DFT results

the gas-phase protolysis YCl3 + CH3CH(CH3)OH → Y(CH3CH(CH3)O)Cl2 + HCl was studied in ωB97X-D3(BJ), where its new Y–O bond length in the first product equals 1.98 Å, its Mayer bond index for the Y-O bond formed in the first product equals 0.97, its first product's Hirshfeld charge on yttrium equals 0.89 e, its H-Cl bond length in the second product (bond formed by the reaction) equals 1.28 Å and its second-product Mayer bond order for the newly created H–Cl bond equals 0.99.